(010)-oriented monoclinic Nb3WMo2 surface [Cm], 8.0 Å thick layer; DFT (r2SCAN); workfunction 3.78 eV